DFT results

Al3Cu4Mo in P4/mmm was studied in HSE06, where its single-crystal elastic constant C33 equals 152.3 GPa, its single-crystal elastic constant C44 equals 88.00 GPa, its VRH Poisson's ratio equals 0.345, its speed of sound (longitudinal, polycrystalline) equals 5.567 km/s, its isotropic aggregate VS equals 2.711 km/s and its ΘD (elastic) equals 382.7 K.
C4Cd3N8Zn in R-3m was studied in GGA-PBEsol, where its single-crystal elastic constant C33 equals 290.4 GPa, its single-crystal elastic constant C44 equals 10.95 GPa, its highest Gamma-point phonon wavenumber of the calculated cell equals 2059 cm⁻¹, its mixing enthalpy with respect to R-3m CdCN2 and R-3m ZnCN2 equals 12.53 meV atom⁻¹, its VRH Poisson's ratio equals 0.385 and its speed of sound (longitudinal, polycrystalline) equals 5.402 km/s.
Within GAM, As3Be4Rb in P4/mmm is found to have a single-crystal elastic constant C33 of 70.44 GPa, a single-crystal elastic constant C44 of 23.29 GPa, a VRH Poisson's ratio of 0.238, a speed of sound (longitudinal, polycrystalline) of 4.558 km/s, an isotropic aggregate VS of 2.674 km/s and a ΘD (elastic) of 334.4 K.
ordered ZrW0.5Mo0.5 in P4mm was studied in GGA-PBEsol, where its single-crystal elastic constant C33 equals 175.3 GPa, its single-crystal elastic constant C44 equals 64.93 GPa, its direction-averaged Drude plasma frequency equals 5.378 eV, its bare in-plane plasma frequency ωp,ab equals 5.782 eV, its c-axis Drude plasma frequency equals 4.463 eV and its product of resistivity and electron mean free path, averaged over directions equals 8.700 10⁻¹⁶ Ω m².
Within GGA-PBEsol, Hf2Au3Li in P4mm is found to have a single-crystal elastic constant C33 of 240.8 GPa, a single-crystal elastic constant C44 of 39.22 GPa, a direction-averaged Drude plasma frequency of 2.895 eV, a bare in-plane plasma frequency ωp,ab of 3.253 eV, a c-axis Drude plasma frequency of 1.993 eV and a product of resistivity and electron mean free path, averaged over directions of 25.44 10⁻¹⁶ Ω m².
Ca2CdO3 in P-3m1 was studied in r²SCAN, where its single-crystal elastic constant C33 equals 208.9 GPa, its single-crystal elastic constant C44 equals 62.36 GPa, its VRH Poisson's ratio equals 0.277, its speed of sound (longitudinal, polycrystalline) equals 6.623 km/s, its isotropic aggregate VS equals 3.681 km/s and its ΘD (elastic) equals 511.2 K.
PtZn2Si in P63/mmc was studied in GGA-PBEsol, where its single-crystal elastic constant C33 equals 267.0 GPa, its single-crystal elastic constant C44 equals 30.19 GPa, its VRH Poisson's ratio equals 0.385, its speed of sound (longitudinal, polycrystalline) equals 4.466 km/s, its isotropic aggregate VS equals 1.929 km/s and its ΘD (elastic) equals 263.9 K.
LaO6TaZr in P-31c was studied in GGA-PBEsol, where its single-crystal elastic constant C33 equals 146.2 GPa, its single-crystal elastic constant C44 equals 55.31 GPa, its VRH Poisson's ratio equals 0.325, its speed of sound (longitudinal, polycrystalline) equals 5.708 km/s, its isotropic aggregate VS equals 2.908 km/s and its ΘD (elastic) equals 400.7 K.
Cu3Ga2O6Sc in P-3m1 was studied in GGA-PBEsol, where its single-crystal elastic constant C33 equals 459.2 GPa, its single-crystal elastic constant C44 equals 26.37 GPa, its VRH Poisson's ratio equals 0.345, its speed of sound (longitudinal, polycrystalline) equals 6.368 km/s, its isotropic aggregate VS equals 3.095 km/s and its ΘD (elastic) equals 459.3 K.
Within r²SCAN, AlF4Ga3O4 in P-6m2 is found to have a single-crystal elastic constant C33 of 430.1 GPa, a single-crystal elastic constant C44 of 55.64 GPa, a VRH Poisson's ratio of 0.320, a speed of sound (longitudinal, polycrystalline) of 7.597 km/s, an isotropic aggregate VS of 3.909 km/s and a ΘD (elastic) of 580.8 K.
BiCsSTe in R3m was studied in PBEsol0+SOC, where its single-crystal elastic constant C33 equals 59.95 GPa, its single-crystal elastic constant C44 equals 20.37 GPa, its VRH Poisson's ratio equals 0.310, its speed of sound (longitudinal, polycrystalline) equals 2.956 km/s, its isotropic aggregate VS equals 1.552 km/s and its ΘD (elastic) equals 159.2 K.
Within GGA-PBEsol, Ag2Cl6Hf in R-3 is found to have a single-crystal elastic constant C33 of 33.19 GPa, a single-crystal elastic constant C44 of 6.86 GPa, a VRH Poisson's ratio of 0.316, a speed of sound (longitudinal, polycrystalline) of 2.244 km/s, an isotropic aggregate VS of 1.165 km/s and a ΘD (elastic) of 134.0 K.
ordered Zr0.5Ti0.5Fe in P4/mmm was studied in GGA-PBEsol, where its single-crystal elastic constant C33 equals 345.8 GPa, its single-crystal elastic constant C44 equals 55.50 GPa, its VRH Poisson's ratio equals 0.325, its speed of sound (longitudinal, polycrystalline) equals 6.185 km/s, its isotropic aggregate VS equals 3.152 km/s and its ΘD (elastic) equals 438.1 K.
AgAl5Y3 in P-62m was studied in GGA-PBEsol, where its single-crystal elastic constant C33 equals 138.7 GPa, its single-crystal elastic constant C44 equals 80.54 GPa, its VRH Poisson's ratio equals 0.220, its speed of sound (longitudinal, polycrystalline) equals 5.920 km/s, its isotropic aggregate VS equals 3.546 km/s and its ΘD (elastic) equals 426.6 K.
Within r²SCAN, stannite Cu2CdSiTe4 in I-42m is found to have a single-crystal elastic constant C33 of 70.66 GPa, a single-crystal elastic constant C44 of 33.10 GPa, a VRH Poisson's ratio of 0.327, a speed of sound (longitudinal, polycrystalline) of 4.024 km/s, an isotropic aggregate VS of 2.042 km/s and a ΘD (elastic) of 224.4 K.
AlCuLa in P-62m was studied in GGA-PBEsol, where its single-crystal elastic constant C33 equals 121.5 GPa, its single-crystal elastic constant C44 equals 51.72 GPa, its VRH Poisson's ratio equals 0.304, its speed of sound (longitudinal, polycrystalline) equals 4.348 km/s, its isotropic aggregate VS equals 2.308 km/s and its ΘD (elastic) equals 280.8 K.